Computed values

formula	space group	method	remark	mixing energy relative to PbAt2 and PbI2 in the P63mc structure [meV atom⁻¹]
monoclinic PbAtI	Cm, No. 8	hybrid DFT (HSE06)	doubtful: it includes the strain energy of another functional's geometry	0.500